First-principles data

hexagonal GeO2, Be hopping between interstitial positions, path: the lowest for long-range travel along one line, charge +2; PBEsol (remark: not checked against measurements); lowest eigenvalue of the saddle-point elastic dipole tensor relative to the orientation-averaged ground state (positive for lattice expansion) -0.7 eV; second-largest eigenvalue of the migration dipole tensor P_sad − ⟨Pgs⟩, ground state averaged over its orientations, positive sign for dilation 0.0 eV; largest principal value of the saddle-point elastic dipole tensor relative to the orientationally averaged ground-state dipole tensor (positive for lattice expansion) 1.3 eV
hydroxylated wurtzite ZnO(0001), with 5.6 bridging OH per nm², surface Zn atom (bonded to 3 O, and to F of the adsorbate; 1.5 Å below the adsorbate-free surface's top heavy atom) beside intact adsorbed BF3, coverage 0.92 per nm²; HSE06 ΔSCF on r2SCAN+rVV10 geometries (remark: its lab check passed, but had no case like this; the slab has an unscreened polarization field; the slab's own field lowers the top's lines by roughly 0.2 eV against the substrate's; a bond of the surface opens); EB(Zn 2p3/2) − EB(substrate Zn 2p3/2) 0.45 eV
Zn2SnO4 (P4122) doped to 1.5×10²¹ cm⁻³ with Ce on the Zn sublattice (6.25% of sites), dopants neutral and periodically repeated, 4-fold coordinated by O, cell held at the undoped r2SCAN lattice, Wyckoff site symmetry 2; r2SCAN (remark: not checked against measurements); interatomic distance from Ce averaged over its first nearest neighbors (1NN) 2.213 angstrom; minimum nearest-neighbor bond length d_min of Ce 2.189 angstrom; length of the longest bond between cerium and its nearest neighbours 2.236 angstrom; off-centre displacement of cerium 0.05 angstrom; net magnetisation per impurity atom 1.03 μB; mean undoped-host bond length at the substitution site 1.994 angstrom
bare RuO2(110), ordered monolayer of the phosphonic acid C12H27O3P (R-PO(OH)2 → RPO3H* + H*, R = dodecyl, H* on a surface anion), 3.4 molecules per nm², 2 per cell; BEEF-vdW on rev-vdW-DF2 geometries (remark: not checked against measurements; r2SCAN+rVV10's magnetism here may be an artefact; a proton has passed between the heads, so the equation gives their average form; without spin, though the layer may be magnetic); ΔE_rxn per molecule (vs uncoated surface + gas, negative if favourable) -3.10 eV
initially bare α-Al2O3(1-102), after replacing 8.2 O per nm² by S, reaction O(surface) + H2S(g) → S(surface) + H2O(g), in-plane supercell area: 1.22 nm2; HSE06//r2SCAN+rVV10 (remark: not checked against measurements; a rebuilt layer, which a real surface needn't reach); mean reaction energy between zero coverage and this coverage 0.63 eV; mean reaction energy between 6.6 nm⁻² and this coverage 0.67 eV
a Ge dangling bond (backed by three Ge) near the interface of GeO2 on Ge(001), 1.5 Å into the Ge from interface 2, total charge 0, reaction: Ge-H + H2O → Ge-OH + H2; HISS (remark: one path at one site in one model; the products have a lower arrangement; not checked against measurements); energy of the transition state relative to the final state 1.76 eV; energy change of the reaction (products minus reactants) 0.41 eV
single Mo adatom on a 1-ML pseudomorphic Ru overlayer on Pt(111); PBEsol (remark: the same calculation in r2SCAN+rVV10 missed its lab check on metal adatoms; the added element's arrangement is assumed); energy of adsorption from the free atom (negative for stable adsorption) -7.032 eV
Zn-doped polar orthorhombic Hf0.5Zr0.5O2 (Pca2₁) with Zn on 3.12% of cation sites and charge-compensating vacancies on 1.56% of O sites, on a (111) polar-phase template at 0% epitaxial strain, in its own energetically favored orientation, one Zr16Hf15ZnO63 quasirandom configuration; PBEsol (remark: not checked against measurements); theoretical band gap (counting any defect levels) 3.55 eV
cyclo-C(CHC)CHCHCHCH adsorption structure on RuAl(110) with Al/Ru surface termination; optB88-vdW//rev-vdW-DF2 (remark: the same calculation in rev-vdW-DF2 missed its lab check); reaction energy of formation from gaseous CH4 and gaseous H2 6.82 eV
the reaction Mo(NH2)(CO)5* → Mo(NH2)(CO)4* + CO* on Mo/N-terminated β-Mo2N(001); harmonic transition-state theory on rev-vdW-DF2 (remark: this method missed its lab check on barriers; a ligand is bound by another atom than usual; only an estimate, as no saddle converged); base-10 logarithm of the per-site reverse rate constant in s⁻¹ at 300 °C and unit coverages -4.3
4H-SiC, La at the C position, 4H, La on the C(h) site, relaxed off-center, q = +2, 1 unpaired electron; PBEsol (remark: from a small supercell, whose images affect the defect strongly; sensitive to a small gap between the defect's levels); on-site force constant of La along the softest direction 12.0 eV/Å²; on-site force constant of La along the intermediate principal axis 14.7 eV/Å²; on-site IFC of La (stiffest axis) 16.7 eV/Å²
C(CH)CHCHCHCH ring adsorbed on the silicon-terminated (210) face of HfSi (axes ordered b < c < a); rev-vdW-DF2 (remark: this method missed its lab check); reaction energy of formation from gaseous CH4 and gaseous H2 6.01 eV
Ir(acac)(CO)(ads) on Ir(100), acac: acetylacetonate; RPBE//rev-vdW-DF2 (remark: the same calculation in rev-vdW-DF2 missed its lab check); formation energy relative to Ir(s), CH4(g), H2O(g) and H2(g) 7.77 eV
gaseous ZrCl3(OEt), name: trichloro(ethoxo)zirconium; G0W0@ωB97X-D3(BJ)//ωB97X-D3(BJ) (remark: not checked against measurements); binding energy of occupied level 7, counted from the highest, with levels of like energy grouped 14.1 eV; binding energy of occupied level 8, counted from the highest, with levels of like energy grouped 14.3 eV; binding energy of occupied level 9, counted from the highest, with levels of like energy grouped 15.3 eV; binding energy of occupied level 10, counted from the highest, with levels of like energy grouped 16.8 eV; binding energy of occupied level 11, counted from the highest, with levels of like energy grouped 17.0 eV; binding energy of occupied level 12, counted from the highest, with levels of like energy grouped 21.1 eV
amorphous In-Ga-Zn-O (In:Ga:Zn = 1:1:4), Zn atom (neighbours O at 1.91, 1.92, 2.06 and 2.06 Å; nearest metal Ga at 2.86 Å; 6.32 Å from the defect) at an O vacancy holding one H (charge 0; as H on metal; the missing O was bonded to 2 Ga and 2 Zn; nearest metals Ga at 1.8 Å, Zn at 1.8 Å, Zn at 2.5 Å, Ga at 2.6 Å and Zn at 3.3 Å); LAK on r2SCAN geometries (remark: not checked against measurements; a learned potential made the glass; it may ionize in a larger cell; the isotropic part lacks core polarization; this form is never the stable one in HSE06); isotropic part of the ⁶⁷Zn hyperfine interaction 14.5 MHz; principal value of A(⁶⁷Zn) with the smallest magnitude 14.0 MHz; zinc-67 principal hyperfine parameter A of intermediate magnitude 14.2 MHz; principal ⁶⁷Zn hyperfine coupling constant of largest magnitude 15.4 MHz
monoclinic Ga2O3, interstitial Li atom neighboring Fe at the Ga position, charge +1, spin 5/2, on the Ga site with 6 O at a mean 2.00 Å, about C1 symmetry, nucleus: O with 3 Ga at 1.86 to 2.11 Å and 1 Fe at 2.05 Å, 2.05 Å from the atom with the most spin; r2SCAN on HSE06 geometries; CQ(¹⁷O) -2.60 MHz; Voronoi spin population of the atom 0.098 electrons